Calculated properties

Task: estimate the r²SCAN result for Ag2ZnSnS4 (I-42m).
Answer: shear modulus (Hill average) 17.96 GPa, Young's modulus (Hill average) 49.13 GPa, elastic constant C11 72.20 GPa, elastic constant C12 55.39 GPa, elastic constant C13 54.34 GPa and elastic constant C33 86.88 GPa

Task: estimate the r2SCAN+D3(BJ) result for tungsten sulfoselenide (Cm).
Answer: shear modulus (Hill average) 38.78 GPa, Young's modulus (Hill average) 94.66 GPa, energy of mixing from WS2 and WSe2 in the R3m structure 0.951 meV/atom and Poisson's ratio (Hill average) 0.220

Task: estimate the rigid-ion Morse (force field) result for Ca₂Ge₃O₈ (C2/m).
Answer: shear modulus (Hill average) 58.36 GPa, Young's modulus (Hill average) 154.9 GPa, Poisson's ratio (Hill average) 0.327, longitudinal speed of sound in a polycrystal 7.021 km/s, transverse speed of sound in a polycrystal 3.562 km/s and elastic Debye temperature 521.7 K

Q: What does MACE-MPA-0 (machine-learned potential) give for Ru4Co7Ni (P3m1)?
A: The shear modulus (Hill average) is 112.1 GPa, the Young's modulus (Hill average) is 286.8 GPa, the elastic constant C11 is 390.1 GPa, the elastic constant C12 is 154.2 GPa, the elastic constant C13 is 113.5 GPa and the elastic constant C33 is 408.3 GPa.